cobalt monosilicide/cadmium telluride (110); r2SCAN with HSE06 band edges (remark: this method failed a lab check: a barrier's change between two contacts on one III–V crystal; this method failed a lab check: a barrier's change between two nitrides or other such compounds on Si or Ge); barrier height ΦBn 0.03 eV; barrier height ΦBp 1.21 eV
LaZn5/silicon(111); r2SCAN with HSE06 band edges (remark: this method failed its lab check); barrier height ΦBn 0.41 eV; barrier height ΦBp 0.71 eV